Simulation summary

a free-standing Hf0.5Zr0.5O2 slab (parent phase: tetragonal P42/nmc, orientation: (101), cation layers: 6) (indexed on a 3.6 × 3.6 × 5.2 Å cell, Hf and Zr in alternate planes, with 2 H2O taken up on each face, doped with 1 Ti for Hf per 45 Å² cell, dopants in the middle layers) was studied in LDA on r2SCAN+rVV10 geometries (remark: not checked against measurements; the doped film is only metastable), where its dopant formation energy with rutile TiO2 as source and monoclinic HfO2 as sink equals 0.111 eV per Ti. Within r2SCAN+rVV10, a free-standing (110) film of 6 cation layers cut from rutile (P42/mnm) SnO2 (2×1 cell, bare, doped with 1 Ti for Sn per 43 Å² cell, dopants in the middle layers) (remark: not checked against measurements) is found to have a solution energy (taking up rutile TiO2 and giving off rutile SnO2) of 0.348 eV per Ti and an absolute value of the change in the vacuum potential jump on dopant incorporation of 0.11 eV. a vacuum-separated ZrO2 (001) slab containing 6 cation layers and constructed from the monoclinic structure (space group P21/c) (p(2×1), clean surfaces, 1 Ti on Zr sites per 54 Å², dopants one cation layer below the surface) was studied in PBEsol on r2SCAN+rVV10 geometries (remark: not checked against measurements), where its dopant formation energy with rutile TiO2 as source and monoclinic ZrO2 as sink equals 0.078 eV per Ti and its E_vac offset change vs. undoped film (dopant-side face − far face) equals 0.02 eV. a free-standing HfO2 slab (parent phase: tetragonal P42/nmc, orientation: (101), cation layers: 6) (indexed on a 3.6 × 3.6 × 5.2 Å cell, with 2 H2O taken up on each face, doped with 1 Ti for Hf per 45 Å² cell, dopants in the second cation layer at the face with the lower vacuum level before doping) was studied in r2SCAN on r2SCAN+rVV10 geometries (remark: not checked against measurements; the doped film is only metastable), where its dopant formation energy with rutile TiO2 as source and monoclinic HfO2 as sink equals -0.032 eV per Ti.